First-principles data

## cesium thallium lead bromide (CsTlPb2Br6) (space group Pmn2_1, orthorhombic)
PBE results
remark: doubtful: the cell and its end members may not have kept one structure
ΔH_mix relative to CsPbBr3 (Pnma) and TlPbBr3 (Pnma): 3.370 meV per atom